TiSi2 in Cmcm, No. 63, stoichiometric composition by r²SCAN + transition-state theory with r²SCAN vibrations (remark: this method missed its lab check on diffusion in compounds; leaves out a mechanism that could be faster; a lower path may exist) -> E_a(Ti, ∥ c, 300 °C) for net transport, non-tracer 4.22 eV, lg D of Ti parallel to c at 100 °C, mass-transport diffusivity rather than tracer diffusivity, D in cm² s⁻¹ -56.3, lg D of Ti parallel to c at 300 °C, mass-transport diffusivity rather than tracer diffusivity, D in cm² s⁻¹ -36.4, lg D of Ti parallel to c at 400 °C, mass-transport diffusivity rather than tracer diffusivity, D in cm² s⁻¹ -30.9, D_0,c(Ti), net-transport diffusivity, not tracer 6 cm²/s, activation volume for net-transport (non-tracer) diffusion of Ti along the c axis 1.58 atomic volumes
quartz (SiO2) in P3_221, No. 154, H interstitial defect adjacent to substitutional Mg on the Si site, spin state with total moment 1 μB for defect charge 0 and 0 μB for defect charge -1 by HSE06 -> mass-weighted atomic displacement between the relaxed 0 and -1 charge states 4.62 amu^½ Å, max. atomic displacement, 0/-1 0.64 angstrom
a-InGaZnO4 at a low density of 5.53 g/cm³, O atom (bonded to 3 In and 1 Zn; 3.26 Å from the defect) at an O vacancy (charge 0; the missing O was bonded to 2 Ga and 3 Zn; nearest metals Zn at 1.7 Å, Ga at 1.7 Å, Ga at 2.3 Å, Zn at 2.4 Å and Zn at 2.5 Å) by LAK on r²SCAN geometries (remark: such values missed their lab check; a learned potential made the glass; the sign means little, as η is near 1) -> C_Q(¹⁷O) 0.83 MHz
Cu ad-cluster of 3 atoms on Ru(0001), without surface reaction by PBEsol (remark: the same calculation in r2SCAN+rVV10 missed its lab check) -> energy of the heaped or upright form less the flat-lying form 1.68 eV
gaseous CoCl(CO)4 by ωB97M-V//PBE0-D3(BJ) (remark: a ground state's spin is unsure) -> singlet → triplet spin-state energy ΔE 15.8 kJ/mol
layered hexagonal (held flat) GaN with B on 16.7% of the cation sites, clamped to the wurtzite phase's (0001) plane at 0% biaxial strain, one quasi-random Ga40B8N48 cell by r²SCAN+rVV10 (remark: not checked against measurements) -> unit-cell parameter a 3.070 angstrom, lattice constant c 5.341 angstrom
the gas-phase dissociative ionization e⁻ + AlBr3(SMe2) → AlBr3⁺ + Me2S + 2 e⁻ by r²SCAN-D4//ωB97X-D3(BJ) (remark: not checked against measurements) -> thermochemical threshold at 0 K 11.51 eV
EI fragmentation GeCl(OH)2 + e⁻ → [OH]⁺ + GeCl(OH) + 2e⁻ (gas phase) by CCSD(T)//ωB97X-D3(BJ) (remark: not checked against measurements) -> thermochemical threshold at 0 K 15.03 eV
Si(100)-(2×1), with one H on each dimer atom, reaction Si-H* + TiI4 → Si-TiI3* + HI, 1.18 nm² cell by HSE06-D3(BJ)//r²SCAN+rVV10 (remark: not checked against measurements) -> energy change of reaction from isolated reactants to adsorbed products 0.19 eV, net reaction energy with reactants and products at infinite separation 0.60 eV, ΔE_des (gaseous product) 0.41 eV
post-reaction complex of the gas-phase protolysis WOF4 + HCl → WOClF3 + HF, spin multiplicity 1 by ωB97X-D3(BJ) -> d(H–F) for the bond formed by the reaction 0.94 angstrom, Mayer bond index of the H-F bond that the reaction creates 0.92
4H-SiC, Si monovacancy adjacent to substitutional As on the Si site, 4H polytype, charge -2, spin 1/2, on the quasi-cubic site of Si and the quasi-cubic site of Si, about C1 symmetry, nucleus: Si with 4 C at 1.83 to 1.90 Å, 1.83 Å from the atom with the most spin by r²SCAN on HSE06 geometries -> spin density integrated over the atom's Voronoi cell 0.003 electrons
gas-phase reaction CF2CCHCCF → CF2CCCCF + H by a collision-limit estimate on CCSD(T)//PBE0-D3(BJ) with Lindemann falloff (remark: not checked against measurements) -> log10 of the upper limit to the rate constant in s⁻¹ at 300 °C in 100 Pa of N2 -15.0
non-crystalline In2O3, reaction In-O + H2O → In-OH + H-O of one molecule with one In-O bond, one typical site: 2.23 Å bond, attacked In with 6 O neighbors, leaving O with 4 In neighbors, angles to the bond 101°, 103° and 114° by r²SCAN on r²SCAN+rVV10 geometries (remark: the same calculation in r2SCAN+rVV10 missed its lab check on reaction energies; a learned potential made the glass; other bonds change too; the search is unsure in glasses with a metal; includes a lasting rearrangement of the glass) -> net reaction energy E_rxn (reference: molecule in vacuum and empty glass matrix, negative values favorable) 0.69 eV
the gas-phase reaction MoO2Br2 + Si(OH)2(OSiH3)2 → MoO(OSi(OH)(OSiH3)2)(OH)Br2, second reactant: a molecular model of a geminal silanol; surface modeled: silica by transition-state theory with Eckart tunneling on r²SCAN-D4//ωB97X-D3(BJ) (remark: not checked against measurements) -> log10 of the bimolecular rate constant in cm³/(molecule·s) at 100 °C (high-pressure limit) -23.7, log10 of the bimolecular rate constant in cm³/(molecule·s) at 200 °C (high-pressure limit) -22.4, log10 of the bimolecular rate constant in cm³/(molecule·s) at 300 °C (high-pressure limit) -21.6, log10 of the bimolecular rate constant in cm³/(molecule·s) at 400 °C (high-pressure limit) -20.9
clean AlN(10-10) surface, surface Al atom (bonded to 3 N, and to F of the adsorbate; 0.1 Å above the adsorbate-free surface's top heavy atom) beside reacted HF (split into F (on Al) and H (on N)), surface coverage 1.08 nm⁻² by PBEsol ΔSCF on r²SCAN+rVV10 geometries (remark: its lab check passed, but had no case like this; other products may be lower) -> Al 2p3/2 chemical shift referenced to the substrate's own Al 2p3/2 line 0.61 eV
surface reaction HCOOH* + O* ⟶ HCOO* + OH* on the Mo(110) slab by rev-vdW-DF2 -> d_TS(O-H), breaking bond 1.27 angstrom, hydrogen-oxygen distance in the activated complex (bond being formed) 1.19 angstrom, magnitude of the TS imaginary frequency with the slab atoms held fixed 1024 cm^-1, transition-state net Bader charge of the adsorbate -1.93 e, ZPE correction to E_a,fwd -0.12 eV
additional Ca atom in carbon-doped oxide (SiCOH) with one methyl per Si atom, Fermi level in the centre of the gap by DD-PBE0 on r²SCAN geometries (remark: not checked against measurements; the glass is a bond-switching model) -> equilibrium charge state 2 e
polar orthorhombic (Pca21) Hf0.5Zr0.5O2 with La on 6.25% of the cation sites and compensating vacancies on 1.56% of the O sites, (111) film at 0% biaxial strain, one quasi-random Hf15Zr15La2O63 cell by r²SCAN+rVV10 -> V per cation 34.19 Å3, ⟨δ_polar⟩ of the anions from fluorite sites 0.276 angstrom, mean biaxial stress (tension positive) 0.2 GPa
adsorbate-free amorphous HfO2, ligand transfer O* + COF2 → O-COF* + F*, which hands F to a top Hf atom (originally bonded to 5 O), 1.19 nm² surface cell by HSE06-D3(BJ)//r²SCAN+rVV10 (remark: not checked against measurements; one patch of a glass that a learned potential made) -> forward activation barrier starting from the adsorbed reactant 0.09 eV, apparent activation barrier relative to the separated reactants -2.06 eV, reverse activation barrier, E_a,rev 1.11 eV
wurtzite AlN alloyed with La at 8.33% of cation sites, where La-containing and La-free basal cation planes alternate, relaxed lattice, Al44La4N48 simulation cell by r²SCAN -> longitudinal wave velocity along the c axis at constant electric displacement 10.02 km s⁻¹
GaAs, gallium–arsenic divacancy, charge +1, spin 1/2, about Cs symmetry, nucleus: As with 3 Ga at 2.45 Å, with the most spin by r²SCAN on HSE06 geometries (remark: sensitive to the k-mesh) -> spin density integrated over the atom's Voronoi cell 0.400 electrons
4H-SiC (P63mc) with a substitutional Ga concentration of 1.3×10²¹/cm³ (2.78% of Si lattice sites), periodic neutral impurity centers of 3m symmetry, hexagonal site with a first shell of 4 C, pristine r2SCAN lattice vectors, non-SOC calculation by LAK on r²SCAN geometries (remark: not checked against measurements; another form is close in energy, and other methods may prefer it) -> Fermi level depth below the valence band maximum (undoped host, rigid-band approximation, same hole concentration) 0.200 eV, rigid-band density of states at the Fermi level of the undoped host at the same hole concentration 1e+22 per eV per cm³
gas-phase dissociative electron attachment e⁻ + Ru(PhEt)(C4H6) → Ru(PhEt)⁻ + 1,3-C4H6, PhEt: ethylbenzene, ligand: butadiene by ωB97M-V//ωB97X-D3(BJ) (remark: not checked against measurements) -> thermochemical threshold at 0 K 3.17 eV
clean W(110) surface, reaction ZrCl4 → ZrCl3* + Cl* at a full inhibitor layer of butanethiol (bound by BuSH → C4H9* + S* + ½ H2; 2.7 per nm²), 10 Pa gas pressure, 1.48 nm² cell by transition-state theory on optB88-vdW//r²SCAN+rVV10 (remark: not checked against measurements; from a constrained structure, not a true saddle; the inhibitors move aside, over an unknown barrier; the top may be a constrained point on the way into the layer; with estimated vibrations) -> Arrhenius activation energy for reaction from the adsorbed state (250 °C) 0.81 eV, log k (base 10, k in s⁻¹) for the surface reaction from the adsorbed state at 250 °C 5.6, log k_b (base 10, backward reaction, s⁻¹) at 250 °C 8.2, log10 of the forward turnover frequency in s⁻¹ at 250 °C, neglecting the reverse reaction 2.9